Compound & Space group & Case & Theory & Surface energy γ [J/m^2] \\
\hline
KSbTeO6 & Imma & (011) surface & r²SCAN & 1.00 \\
cubic Al$_2$Pd$_6$La$_3$(100) surface & Im$\bar{3}$m, no. 229 & - & r²SCAN & 1.19 \\